Computed values

* otherwise chlorine-covered, 2×1-reconstructed (001) surface of silicon, reaction Si(SiH3)4(g) → Si(SiH3)3* + SiH3* (dissociative adsorption) at the two atoms of one dimer (bare Si and bare Si), calculated in a cell of 2.36 square nanometers: r²SCAN+rVV10 (remark: its k-points omit Γ, so the gap may be too wide) highest occupied level of the slab relative to the vacuum level before the reaction -6.06 eV, slab ε_LUMO referenced to the vacuum level (before reaction) -4.90 eV